Calculated properties

With PBEsol with a finer k-mesh on r²SCAN+rVV10 geometries, we obtain for a short-circuited Cr(111)/ZrO2(111)/Cr(111) capacitor with the film in the ferroelectric Pca2_1 phase (6 cation layers thick, bcc Cr strained to match the film, single domain with abrupt interfaces, polarization relative to cubic fluorite) (remark: the same calculation in r2SCAN+rVV10 missed its lab check; the electrode is strained by up to 6.5%; an electrode reconstructed; sensitive to spin; includes any change in the interface's bonding) a ΔΦB for electrons (P away from electrode − P toward electrode) of -0.32 eV.
With rev-vdW-DF2, we obtain for the band of the bend of OH bonded to two Ir (2 modes per cell) at the reacting site after the step H2O → OH* + H* (H2O dissociates at a bond to H) on bare iridium (111) substrate (A_cell = 1.0 nm²) (remark: not checked against measurements; the product may have lower forms) an absolute IR intensity A per cell (E-field perpendicular to the surface) of 52 km/mol.
With HSE06+D3(BJ)//r²SCAN+rVV10, we obtain for manganese cluster (n = 2) on a bare GaAs(110) substrate (lowest-energy structure found, unreacted with the surface) (remark: the same calculation in r2SCAN+rVV10 missed its lab check; an atom lies within the surface; the heaped form may be barely stable, or a saddle) an energy gain per atom on clustering of isolated adatoms (positive if clustering is favourable) of -0.02 eV, an adatom detachment energy (one atom, final state an isolated adatom) of -0.04 eV and a per-atom atomisation energy of the adsorbed cluster into gas-phase atoms, leaving the clean slab of 2.07 eV.
Calculations on the gas-phase proton-transfer reaction SiHCl2OH + H2O → SiCl2(OH)2 + H2 with CCSD(T)//ωB97X-D3(BJ) (remark: the same calculation in ωB97M-V missed its lab check on activation energies) yield a H(TS) − H(separated reactants) at 298 K on the singlet (S = 0) surface of 139.5 kJ mol⁻¹.
Calculations on an isolated Sb adatom on Ni(111) with RPBE yield an adatom–Ni bond length (shortest) at the lowest-barrier diffusion transition state of 2.44 Å, a transition-state height above the clean surface's topmost atom, for the lowest-barrier hop of 1.99 Å, a Bader charge at the transition state of the lowest-barrier hop of 0.22 e and an abs(μ_spin) on the adatom (Hirshfeld, easiest-hop saddle) of 0.01 μB.
With DD-PBE0 on HSE06 geometries, we obtain for F on O's site next to Lu on Hf's site in monoclinic HfO2 in P21/c (charge -1, spin 1/2, on the O site with 3 Hf at a mean 2.08 Å, about C1 symmetry, nucleus: F with 2 Hf at 2.16 to 2.22 Å, 1 Lu at 2.23 Å and 1 O at 2.48 Å, part of the defect, 2.16 Å from the atom with the most spin) a ¹⁹F isotropic hfc constant of 12.7 MHz, an anisotropic ¹⁹F hyperfine constant b (A∥ = a + 2b) of 6.20 MHz and a N↑ − N↓ in the atom's Voronoi cell of 0.010 electrons.
With DFT-HSE06, we obtain for the Na_{Al} defect in alpha-alumina (charge 0, spin 1, about C1 symmetry, nucleus: O with 4 Al at 1.87 to 2.03 Å, 2.18 Å from the atom with the most spin) a ¹⁷O isotropic hyperfine coupling constant of -25.4 MHz, an anisotropic ¹⁷O hyperfine coupling constant b (A∥ = a + 2b) of -23.4 MHz, a ¹⁷O quadrupolar coupling constant CQ of -4.96 MHz, an electric field gradient asymmetry parameter of 0.73, a N↑ − N↓ in the atom's Voronoi cell of 0.277 electrons and an atomic s spin population ρs (PAW sphere) of 0.008 electrons.
With DFT-r2SCAN, we obtain for the Al_{As} defect in zinc-blende aluminum arsenide (spin-polarized, total moment 3 μB at charge state +1 and 2 μB at charge state 0) (remark: from an extrapolated curve; such barriers missed their lab check, and real ones can be far lower) a classical thermal barrier for electron capture from the 1D configuration-coordinate model, starting charge state +1 of 0.95 eV and a classical barrier for hole capture at charge state 0 (configuration-coordinate diagram) of 0.08 eV.
With r²SCAN+rVV10, we obtain for the short-circuited TiN(111)/Pca2_1-Hf0.5Zr0.5O2(001)/TiN(111) heterostructure with each electrode terminated by its Ti plane (8 cation planes thick, ordered alloy, rock-salt TiN strained to fit the film, abrupt single-domain model, polarization counted from cubic fluorite, with V in place of all the outermost cations and 1/2 O added for each outermost cation at its top interface, polarized toward the top interface, at the interface that the polarization points away from) (remark: not checked against measurements) a d_int (last cation plane of the film to first plane of the electrode) of 2.80 Å, a first-layer buckling of the electrode of 0.15 Å, a total Bader charge in the interface-side half of the electrode slab of 6.18 e/nm², a mean QTAIM charge of the outermost O atoms in the film of -1.40 e and a maximum height of the film's O atoms above its outermost cation plane of 1.70 Å.
Calculations on the band of the Ga-O stretch of O bonded to Ga and Mo (mixed with the Mo-O stretch of O bonded to Ga and Mo; one mode per cell) at the reacting site after the step O-H* + MoO2Cl2 → O-MoO2Cl* + HCl on amorphous InGaZnO4 surface with 6.9 OH groups per nm² (A_cell = 1.2 nm²) with DFT-PBEsol (remark: not checked against measurements; one small patch, and a learned potential made the glass; the product may have lower forms; less sure, as it couples to atoms that were held) yield an absolute IR intensity A per cell (E-field perpendicular to the surface) of 6.0 km/mol.
With TASK on r²SCAN geometries, we obtain for S-substituted AlN (P63mc, N-site dopant fraction 2.78%, dopant concentration 1.3×10²¹ cm⁻³) (supercell with periodic neutral dopants, lattice constants from r2SCAN for the undoped host, m site, no spin-orbit) (remark: not checked against measurements; other states lie between the host-like edges) a calculated Δ(EC − EV) on doping for the host-like band edges of 0.049 eV.
With PBEsol on HSE06 geometries, we obtain for an O vacancy with 2 La in place of Hf and Zr beside it (charge -2; 0.8 Å into the orthorhombic Hf0.5Zr0.5O2 from the interface; nearest its centre are La at 1.7 Å, O at 1.9 Å and La at 1.9 Å) in a stack of orthorhombic Hf0.5Zr0.5O2(100) on amorphous SiO2 (remark: atoms' shifts narrowly missed their lab check; one small model of the interface; the alloy is an ordered stand-in) a defect-induced initial-state ΔEB(O 1s) for one atom at a distance of 4.6 Å from the defect center of -0.61 eV.
With r²SCAN with a full core hole, we obtain for an O atom (neighbours Ga at 1.85 Å (which has 5 O), Zn at 1.94 Å (4 O), In at 2.27 Å (5 O)) in amorphous In-Ga-Zn-O (In:Ga:Zn = 1:2:1) (defect-free quenched configuration #6, spectral broadening 1 eV, measured ZnO peak used as the energy calibration standard) (remark: not checked against measurements; a learned potential made the glass) an oxygen K-edge photoabsorption cross section at peak 1 of 2 of 0.91 Mb and an oxygen K-edge photoabsorption cross section at peak 2 of 2 of 0.94 Mb.
Calculations on gaseous GaCl2(NH2) (name: amidodichlorogallium) with G0W0@ωB97X-D3(BJ)//ωB97X-D3(BJ) (remark: not checked against measurements) yield an EB of occupied level 2 (numbered from the HOMO, degenerate levels grouped) of 11.9 eV, an EB of occupied level 3 (numbered from the HOMO, degenerate levels grouped) of 12.1 eV, an EB of occupied level 4 (numbered from the HOMO, degenerate levels grouped) of 12.5 eV, an EB of occupied level 5 (numbered from the HOMO, degenerate levels grouped) of 13.2 eV, an EB of occupied level 6 (numbered from the HOMO, degenerate levels grouped) of 13.9 eV and an EB of occupied level 7 (numbered from the HOMO, degenerate levels grouped) of 16.4 eV.
With RPBE, we obtain for the P_{Ta} defect in cubic tantalum carbide (remark: not checked against measurements) a V_rel of -3.1 Å3, a dE_f/dε for biaxial strain in the (001) plane, tension positive of 99 meV/% and a strain derivative of the defect formation energy under uniaxial tension along [100] of 42 meV/%.
With r²SCAN+rVV10 on rev-vdW-DF2 geometries, we obtain for an ordered monolayer of the carboxylic acid C3H6O2 (R-COOH → RCOO* + H*, R = ethyl, H* on a surface anion) on bare GaN(10-10) surface (surface density 4.06 molecules per nm², 2 in each cell) (remark: this kind of calculation missed its lab check; such changes were mostly too negative) a ΔWF upon coating (vacuum-level offset, band bending not included) of -0.90 eV.
Calculations on vanadium on the Ti site in rutile titanium dioxide (charge 0, spin 1/2, about C2v symmetry, nucleus: O with 3 Ti at 1.91 to 2.02 Å, 4.62 Å from the atom with the most spin, mean of 4 alike) with DFT-HSE06 (remark: its structure isn't quite that of the measured centre) yield a smallest-magnitude principal value of the ¹⁷O hyperfine tensor of -0.08 MHz, an intermediate-magnitude principal value of the ¹⁷O hyperfine tensor of -0.13 MHz, a largest-magnitude principal value of the ¹⁷O hyperfine tensor of -0.70 MHz and a core-polarization contribution to the ¹⁷O isotropic hyperfine coupling constant of 0.03 MHz.
With DFT-r2SCAN, we obtain for F on O's site next to F on O's site in cubic Sc2O3 in Ia-3 (charge 0, atom: Sc with 4 O at 2.06 to 2.19 Å and 2 F at 2.06 to 2.66 Å, 2.0 Å from the defect) a QTAIM atomic charge of Sc in the ground state of 1.83 e and a change in Sc Bader charge relative to the perfect crystal of -0.24 e.
With transition-state theory on HSE06-D3(BJ)//r²SCAN+rVV10, we obtain for the reaction O-Hf(C5H5)(NMe2)2* + MeOH → O-Hf(C5H5)(NMe2)(OMe)* + HNMe2 (co-reactant's ligand exchange; following O-H* + HfCp(NMe2)3 → O-Hf(C5H5)(NMe2)2* + HNMe2; the grafted Hf is bonded to one O of the surface) on hydroxylated α-cristobalite SiO2(101) with 4.9 single silanols per nm² (lateral cell area of 1.63 nm²) (remark: r2SCAN+rVV10 missed its lab check on barriers; a higher saddle may lie on the way; a lower path may exist) a log10 r (r in s⁻¹ per free site), from the gas phase at 1 Torr and 100 °C of 4.3, a log10 r (r in s⁻¹ per free site), from the gas phase at 1 Torr and 200 °C of 3.6, a log10 r (r in s⁻¹ per free site), from the gas phase at 1 Torr and 300 °C of 3.2, a log10 r (r in s⁻¹ per free site), from the gas phase at 1 Torr and 400 °C of 2.9, a log10 of the surface reaction rate constant in s⁻¹, starting from the adsorbed state, at 100 °C of 6.0 and a log10 of the surface reaction rate constant in s⁻¹, starting from the adsorbed state, at 200 °C of 7.5.
With ωB97M-V/SMD//B3LYP-D4, we obtain for the aqueous cleavage of the Si-N bond of Si(NH2)2(OH)-N(SiH3)2 (a cluster model of silicon nitride) by H3PO4 with H3O⁺ (3 further explicit waters, etchant at 1 mol/L, its parts already together, associative path) (remark: this method missed its lab check) a ΔG‡ of TS4 (H transfer) measured from the separated reactants at 25 °C of -29.9 kJ mol⁻¹, a G(INT4, adduct) − G(separated reactants) at 25 °C of -71.7 kJ mol⁻¹, a Gibbs energy at 25 °C of the fifth transition state, in which the silicon–nitrogen bond breaks, measured from the separate reactants of -54.1 kJ mol⁻¹ and a relative Gibbs energy of the post-reaction complex (25 °C, separated reactants as zero) of -111.9 kJ mol⁻¹.
With PW6B95-D3(BJ)//ωB97X-D3(BJ), we obtain for the gas-phase protolysis TiCl4 + CH3CH2OH → Ti(CH3CH2O)Cl3 + HCl (remark: the same calculation in ωB97M-V missed its lab check on transition metals' reaction enthalpies) a reaction enthalpy ΔHr (298 K) of -21.2 kJ mol⁻¹.
With optB88-vdW//rev-vdW-DF2, we obtain for Al(CH3)2Cl adsorbed on Al-terminated Al3Ti(110) precovered with 15.0 F per nm² (1.4 nm² cell) (remark: the same calculation in rev-vdW-DF2 missed its lab check on clean surfaces; the surface itself rearranges; the layer rearranges into a higher form than its reference, and a lower one may exist; an adsorbate has partly split; an adsorbed state may be short-lived; the layer has a lower arrangement that the search missed; may include a further rebuilding of the surface; it binds differently on the clean surface) an adsorption energy relative to that on the clean surface (positive = destabilized) of -0.30 eV.
With DD-PBE0 on HSE06 geometries, we obtain for the Fe_{i} defect in α-germanium (at the measured lattice, charge +1, spin 3/2, about C3v symmetry, nucleus: Ge with 4 Ge at 2.43 to 2.44 Å, 4.99 Å from the atom with the most spin) a N↑ − N↓ in the atom's Voronoi cell of 0.023 electrons.
With DFT-r2SCAN, we obtain for monoclinic (P21/c) Hf0.5Zr0.5O2 with Mg on 3.12% of the cation sites and Ta on 6.25% of the cation sites (stress-free, one quasi-random Zr15Hf14Ta2MgO64 cell) (remark: not checked against measurements) a tr(ε∞)/3 of 4.72.